Computed values

According to rVV10, RhPoBr in C2/m has a bulk modulus of 39 GPa. At the SevenNet-l3i5 (machine-learned potential) level, the Mn-Ga-Al compound Mn4GaAl in Cmmm (remark: doubtful: it relaxed to a cell whose proportions differ from the given one's by over 8%) shows a bulk modulus of 120 GPa. According to PET-MAD-S 1.6+D3(BJ) (machine-learned potential), H3SeBr in R3m (remark: doubtful: it relaxed to a cell whose proportions differ from the given one's by over 8%) has a bulk modulus of 14 GPa. According to HSE06, FeAlGe (iron aluminum germanide) in P42/mmc has a bulk modulus of 159 GPa. According to SevenNet-l3i5+D3(BJ) (machine-learned potential), Cs2MgZnTl2F8 in Amm2 has a bulk modulus of 33 GPa. According to PBEsol, AgCd2BSe4 in I-4 has a bulk modulus of 65 GPa. According to PET-OMat-S (machine-learned potential), the Ni-Au-In-Co compound Ni10Au2InCo3 in Pmmm has a bulk modulus of 174 GPa. According to PET-OMat-S (machine-learned potential), VSnS4 (vanadium tin sulfide) in P21/c has a bulk modulus of 58 GPa. Experimentally, HfO2 (PbCl2 type, Pnma) has a bulk modulus of 340 GPa. According to SevenNet-l3i5 (machine-learned potential), rutile hafnia in P42/mnm has a bulk modulus of 214 GPa. At the HSE06 level, the Sr-Pt-Sn compound Sr5Pt2Sn in I4/mcm shows a bulk modulus of 33 GPa. At the PBEsol+D3 level, In4SiCS2 in I-42m shows a bulk modulus of 71 GPa. At the PET-OMat-S (machine-learned potential) level, Mg2NiS2O2 in Cmmm shows a bulk modulus of 90 GPa. According to PET-OMAD-S (machine-learned potential), Ti4MoIr5 in P4/mmm has a bulk modulus of 245 GPa. At the PET-OMat-S (machine-learned potential) level, Ca2N2I in C2/c shows a bulk modulus of 40 GPa. According to PBEsol, the V-Mn-Ru-Co compound VMnRuCo in F-43m has a bulk modulus of 232 GPa. According to PBEsol, Ag2SnTe3 (silver tin telluride) in Cmc21 has a bulk modulus of 44 GPa. According to HSE06, BaSrO2 (barium strontium oxide) in P4/mmm has a bulk modulus of 82 GPa. At the HISS level, CaFeCoC2 (calcium iron cobalt carbide) in I-4m2 shows a bulk modulus of 151 GPa. At the HSE06 level, Li4Sr4Bi3Sb (lithium strontium bismuth antimonide) in I4mm shows a bulk modulus of 33 GPa. According to PBEsol, SrSiAs2 in I-42d has a bulk modulus of 49 GPa. At the PET-OMat-S (machine-learned potential) level, the Pt-Ni compound PtNi6 in R-3 shows a bulk modulus of 207 GPa. At the SevenNet-l3i5 (machine-learned potential) level, the Co-Cu-Al compound CoCu2Al8 in C2/m shows a bulk modulus of 100 GPa. At the PET-MAD-S 1.6+D3(BJ) (machine-learned potential) level, ZnInAsSe in R3m shows a bulk modulus of 58 GPa. According to HSE06, the Ta-Ir-Cu-Ni compound TaIrCuNi3 in R3m has a bulk modulus of 258 GPa. At the PET-MAD-S 1.6 (machine-learned potential) level, Sc4SbP2S in Cmmm shows a bulk modulus of 85 GPa. According to PBEsol, Ni6Zn2N (nickel zinc nitride) in Fm-3m has a bulk modulus of 210 GPa. According to PET-OMat-S (machine-learned potential), Ca3AlO (calcium aluminum oxide) in Pm-3m has a bulk modulus of 50 GPa. At the PBEsol level, BaScP (barium scandium phosphide) in P4/nmm shows a bulk modulus of 26 GPa. At the PBEsol level, HfNi2Te3 (hafnium nickel telluride) in C2/m shows a bulk modulus of 57 GPa. At the PET-MAD-S 1.6 (machine-learned potential) level, IrWO5 in Amm2 shows a bulk modulus of 209 GPa. According to PET-OMat-S (machine-learned potential), LaPdSi in P63/mmc has a bulk modulus of 85 GPa. At the PBEsol level, Mg4ZrAg5 in P4/mmm shows a bulk modulus of 79 GPa.